Sr2Si5N8 (space group Pmn21, #31) by r2SCAN meta-GGA (remark: signs depend on the cell's orientation) => r51 -0.06 pm/V
ordered MgTe0.75S0.25 (space group Pmn21, #31) by r2SCAN and r2SCAN+rVV10 (remark: signs depend on the cell's orientation) => r33 -0.44 pm/V, r51 -0.25 pm/V, r42 -0.24 pm/V, r23 -0.23 pm/V, r13 -0.17 pm/V
AgCuAl2S4 (space group I-42m) by r2SCAN meta-GGA (remark: signs depend on the cell's orientation) => r63 -0.40 pm/V, r41 0.08 pm/V
ordered Sc0.125Al0.875N (space group Cm, #8) by r2SCAN meta-GGA (remark: signs depend on the cell's orientation) => r62 0.06 pm/V, r21 -0.06 pm/V, r31 -0.03 pm/V